Relaxed structures from a DFT study of Mg on Ga's site next to S on O's site in Ga2O3 (C2/m); at a 6-fold site of Ga and a 3-fold site of O

They can include metastable forms, forms that only their symmetry keeps from distorting, and reference structures, such as a clean host or a free molecule. Many lattices were held, and may come from another functional. Learned potentials proposed many of the starting structures, and made any amorphous part.

A supercell with the defect (31 Ga, 1 Mg, 47 O and 1 S atoms, charge +3), relaxed in r2SCAN:
80
Lattice="-7.5171 -1.5199 5.6388 -6.1283 7.5996 -0.0022 -4.7395 -7.5996 -5.6432" pbc="T T T"
O -8.859 -3.139 -5.289
Ga -6.957 -6.093 -4.572
Ga -6.964 -3.023 -4.574
O -5.074 -6.047 -4.301
O -11.163 -1.541 -4.282
Ga -4.091 -4.52 -3.991
Ga -10.224 0.035 -3.969
Ga -10.17 -3.066 -3.95
O -7.301 -7.665 -3.461
O -7.352 -4.567 -3.471
O -7.381 -1.507 -3.426
O -9.629 3.029 -2.276
O -9.64 -6.13 -2.153
O -9.67 -3.049 -2.2
O -3.489 -1.536 -2.221
O -9.685 -0.004 -2.239
Ga -6.88 -4.568 -1.712
Ga -6.867 -1.55 -1.674
Ga -12.986 -0.003 -1.672
Ga -6.757 1.492 -1.672
O -11.914 -4.646 -1.364
O -5.83 -3.069 -1.398
O -11.935 -1.507 -1.43
O -11.986 1.527 -1.384
O -5.799 3.058 -1.369
Ga -12.795 -3.077 -1.304
O -5.815 -0.059 -1.336
Ga -3.887 -3.066 -1.151
Ga -10.037 -1.499 -1.072
Ga -3.909 -0.031 -1.106
Ga -10.039 1.503 -1.147
Ga -10.009 -4.553 -1.044
Ga -10.113 -7.451 -0.829
Ga -3.995 2.88 -0.818
O -8.195 -1.5 -0.364
O -14.322 -0.028 -0.373
O -2.028 0.035 -0.398
O -8.122 1.479 -0.401
O -8.157 -4.576 -0.341
O -8.121 4.546 -0.265
O -14.274 -2.993 -0.237
O -10.152 3.013 0.168
O -10.276 -3.034 0.316
O -4.047 -1.585 0.313
O -10.246 0.037 0.313
O -10.223 -6.007 0.408
O -16.38 -1.36 0.4
O -4.118 1.426 0.428
Ga -8.265 2.915 0.902
Ga -8.272 6.177 0.885
Ga -8.395 -0.01 1.015
Ga -8.458 -3.021 1.05
Ga -14.44 -1.49 1.092
Ga -14.467 1.551 1.097
Ga -11.698 3.114 1.114
O -6.569 -2.985 1.223
O -12.583 -4.516 1.374
O -12.525 -1.477 1.4
Ga -5.534 -1.496 1.386
O -6.483 0.018 1.443
O -12.544 1.574 1.446
O -6.445 3.017 1.437
Ga -11.559 -3.012 1.675
Ga -11.516 0.046 1.677
Ga -5.441 1.498 1.753
O -8.734 -4.541 2.22
O -8.796 -1.492 2.186
O -14.769 0.025 2.215
O -8.773 1.537 2.172
O -8.886 4.31 2.497
S -10.42 4.048 2.881
O -10.96 5.542 3.109
O -11.112 0.039 3.474
Ga -8.208 -1.538 3.915
Ga -8.237 1.477 3.936
Ga -14.343 3.047 3.972
O -7.178 -0.027 4.202
O -13.353 4.553 4.197
Mg -11.587 4.632 4.983
O -9.595 1.554 5.227

A supercell with the defect (31 Ga, 1 Mg, 47 O and 1 S atoms, charge +3), relaxed in HSE06:
80
Lattice="-7.5171 -1.5199 5.6388 -6.1283 7.5996 -0.0022 -4.7395 -7.5996 -5.6432" pbc="T T T"
O -8.861 -3.144 -5.273
Ga -6.953 -6.089 -4.564
Ga -6.962 -3.017 -4.566
O -5.07 -6.046 -4.308
O -11.159 -1.54 -4.288
Ga -4.1 -4.518 -3.993
Ga -10.23 0.037 -3.969
Ga -10.182 -3.068 -3.948
O -7.274 -7.666 -3.465
O -7.325 -4.564 -3.468
O -7.362 -1.501 -3.422
O -9.657 3.03 -2.278
O -9.67 -6.124 -2.152
O -9.697 -3.045 -2.201
O -3.51 -1.538 -2.227
O -9.717 -0.001 -2.237
Ga -6.876 -4.568 -1.708
Ga -6.864 -1.545 -1.672
Ga -12.984 -0.009 -1.673
Ga -6.751 1.497 -1.673
O -11.922 -4.638 -1.353
O -5.837 -3.066 -1.403
O -11.946 -1.514 -1.417
O -11.996 1.524 -1.386
O -5.796 3.06 -1.367
Ga -12.804 -3.077 -1.301
O -5.819 -0.054 -1.337
Ga -3.894 -3.066 -1.157
Ga -10.042 -1.497 -1.07
Ga -3.912 -0.032 -1.118
Ga -10.049 1.504 -1.147
Ga -10.014 -4.548 -1.047
Ga -10.118 -7.44 -0.818
Ga -3.996 2.873 -0.804
O -8.163 -4.579 -0.353
O -8.198 -1.495 -0.375
O -14.328 -0.03 -0.387
O -2.031 0.037 -0.413
O -8.122 1.485 -0.412
O -8.12 4.546 -0.268
O -14.276 -2.993 -0.234
O -10.155 3.015 0.17
O -10.266 -3.033 0.329
O -4.043 -1.582 0.31
O -10.242 0.038 0.326
O -10.223 -6.006 0.42
O -16.383 -1.354 0.409
O -4.114 1.432 0.442
Ga -8.262 2.906 0.894
Ga -8.264 6.189 0.865
Ga -8.39 -0.015 1.015
Ga -8.45 -3.024 1.054
Ga -14.434 -1.488 1.092
Ga -14.463 1.555 1.099
Ga -11.692 3.11 1.118
O -6.557 -2.992 1.199
O -12.578 -4.514 1.369
O -12.518 -1.477 1.397
Ga -5.532 -1.504 1.372
O -6.47 0.009 1.432
O -12.536 1.575 1.43
O -6.445 3.015 1.433
Ga -11.561 -3.012 1.669
Ga -11.522 0.046 1.675
Ga -5.45 1.493 1.754
O -8.705 -4.542 2.225
O -8.763 -1.496 2.187
O -14.742 0.028 2.213
O -8.742 1.53 2.169
O -8.91 4.292 2.518
S -10.433 4.048 2.89
O -10.973 5.529 3.09
O -11.134 0.038 3.473
Ga -8.198 -1.531 3.916
Ga -8.233 1.484 3.938
Ga -14.333 3.048 3.978
O -7.182 -0.02 4.208
O -13.361 4.557 4.205
Mg -11.593 4.631 4.999
O -9.6 1.558 5.215

A supercell with the defect (31 Ga, 1 Mg, 47 O and 1 S atoms, charge +3), relaxed in PBEsol:
80
Lattice="-7.5171 -1.5199 5.6388 -6.1283 7.5996 -0.0022 -4.7395 -7.5996 -5.6432" pbc="T T T"
O -8.86 -3.143 -5.285
Ga -6.957 -6.093 -4.566
Ga -6.964 -3.022 -4.569
O -5.074 -6.044 -4.301
O -11.157 -1.542 -4.287
Ga -4.094 -4.517 -3.991
Ga -10.228 0.037 -3.965
Ga -10.172 -3.07 -3.945
O -7.304 -7.668 -3.461
O -7.357 -4.567 -3.468
O -7.388 -1.505 -3.426
O -9.623 3.029 -2.279
O -9.633 -6.133 -2.152
O -9.661 -3.048 -2.2
O -3.479 -1.536 -2.225
O -9.679 -0.003 -2.239
Ga -6.877 -4.57 -1.711
Ga -6.867 -1.55 -1.675
Ga -12.988 -0.007 -1.672
Ga -6.753 1.494 -1.673
O -11.914 -4.645 -1.365
O -5.831 -3.068 -1.402
O -11.936 -1.509 -1.433
O -11.99 1.523 -1.382
O -5.8 3.06 -1.37
Ga -12.793 -3.077 -1.296
O -5.817 -0.059 -1.335
Ga -3.888 -3.065 -1.157
Ga -10.042 1.504 -1.152
Ga -10.037 -1.497 -1.073
Ga -3.91 -0.033 -1.111
Ga -10.007 -4.553 -1.05
Ga -10.12 -7.448 -0.825
Ga -3.997 2.878 -0.815
O -8.194 -1.499 -0.364
O -14.324 -0.03 -0.373
O -2.029 0.036 -0.397
O -8.12 1.479 -0.402
O -8.157 -4.578 -0.341
O -8.119 4.545 -0.265
O -14.276 -2.993 -0.237
O -10.152 3.013 0.162
O -10.275 -3.033 0.315
O -4.047 -1.586 0.307
O -10.246 0.039 0.313
O -10.225 -6.004 0.409
O -16.382 -1.354 0.406
O -4.118 1.424 0.429
Ga -8.26 2.914 0.901
Ga -8.269 6.175 0.886
Ga -8.394 -0.011 1.017
Ga -8.458 -3.023 1.055
Ga -14.436 -1.489 1.096
Ga -14.464 1.551 1.099
Ga -11.694 3.112 1.112
O -6.567 -2.99 1.22
O -12.581 -4.512 1.371
O -12.52 -1.474 1.4
Ga -5.534 -1.5 1.38
O -6.482 0.013 1.447
O -6.441 3.014 1.439
O -12.542 1.576 1.454
Ga -11.558 -3.009 1.674
Ga -11.514 0.049 1.678
Ga -5.442 1.493 1.756
O -8.742 -4.544 2.22
O -8.805 -1.491 2.185
O -14.77 0.025 2.216
O -8.781 1.54 2.17
O -8.875 4.313 2.493
S -10.413 4.042 2.881
O -10.959 5.54 3.103
O -11.105 0.039 3.475
Ga -8.212 -1.534 3.913
Ga -8.239 1.482 3.934
Ga -14.343 3.048 3.97
O -7.184 -0.023 4.2
O -13.361 4.556 4.19
Mg -11.595 4.633 4.986
O -9.596 1.559 5.228

A supercell with the defect (31 Ga, 1 Mg, 47 O and 1 S atoms, charge +3), relaxed in RPBE:
80
Lattice="-7.5171 -1.5199 5.6388 -6.1283 7.5996 -0.0022 -4.7395 -7.5996 -5.6432" pbc="T T T"
Ga -6.966 -6.101 -4.566
Ga -6.971 -3.027 -4.573
O -5.081 -6.045 -4.284
O -11.159 -1.544 -4.281
Ga -4.085 -4.518 -3.989
Ga -10.221 0.034 -3.968
Ga -10.157 -3.067 -3.947
O -7.409 -4.572 -3.47
O -7.362 -7.673 -3.449
O -7.427 -1.513 -3.425
O -9.622 -0.003 -2.251
O -9.58 3.028 -2.283
O -9.571 -6.146 -2.163
O -9.604 -3.054 -2.208
O -3.439 -1.536 -2.223
Ga -6.886 -4.574 -1.722
Ga -6.872 -1.556 -1.678
Ga -12.993 -0.007 -1.673
Ga -6.757 1.487 -1.672
O -11.919 -1.506 -1.467
O -11.9 -4.654 -1.39
O -5.828 -3.076 -1.397
O -11.983 1.522 -1.387
O -5.797 3.056 -1.383
Ga -12.771 -3.078 -1.284
O -5.809 -0.066 -1.342
Ga -3.878 -3.068 -1.157
Ga -10.031 1.502 -1.161
Ga -9.992 -4.563 -1.059
Ga -10.022 -1.498 -1.085
Ga -3.897 -0.031 -1.109
Ga -10.106 -7.466 -0.85
Ga -3.987 2.891 -0.844
O -14.309 -0.032 -0.356
O -2.015 0.029 -0.378
O -8.112 1.475 -0.386
O -8.14 -4.578 -0.324
O -8.183 -1.502 -0.348
O -8.112 4.542 -0.258
O -14.27 -2.993 -0.242
O -10.16 3.011 0.166
O -10.295 -3.034 0.298
O -4.059 -1.593 0.311
O -10.259 0.039 0.295
O -4.127 4.466 0.33
O -10.233 -6.011 0.391
O -16.388 -1.366 0.387
O -4.127 1.421 0.406
Ga -8.261 2.919 0.914
Ga -8.283 6.155 0.921
Ga -8.409 -0.005 1.027
Ga -8.477 -3.021 1.066
Ga -14.448 -1.493 1.105
Ga -14.474 1.544 1.108
Ga -11.711 3.121 1.104
O -6.584 -2.98 1.272
O -12.587 -4.512 1.386
O -12.527 -1.469 1.41
Ga -5.539 -1.488 1.396
O -6.497 0.025 1.471
O -12.55 1.584 1.496
O -6.438 3.014 1.453
Ga -11.554 -3.005 1.685
Ga -11.504 0.054 1.679
Ga -5.425 1.496 1.755
O -8.797 -4.546 2.226
O -8.863 -1.484 2.197
O -14.823 0.019 2.227
O -8.843 1.553 2.181
O -8.852 4.348 2.475
S -10.396 4.062 2.87
O -10.933 5.572 3.13
O -11.053 0.043 3.467
Ga -8.214 -1.546 3.913
Ga -8.245 1.474 3.929
Ga -14.347 3.047 3.965
O -7.178 -0.03 4.186
O -13.34 4.548 4.166
Mg -11.583 4.631 4.965
O -9.585 1.564 5.236
